Computed values

Within DFT-r2SCAN, Sc2ZrZn3 (P4/mmm) is found to have an imaginary part of the dielectric constant due to interband transitions at 0.5 eV of 38, an imaginary part of the dielectric constant due to interband transitions at 0.75 eV of 19, an imaginary part of the dielectric constant due to interband transitions at 1 eV of 16, an imaginary part of the dielectric constant due to interband transitions at 1.25 eV of 21, an imaginary part of the dielectric constant due to interband transitions at 1.5 eV of 24 and an imaginary part of the dielectric constant due to interband transitions at 2 eV of 20.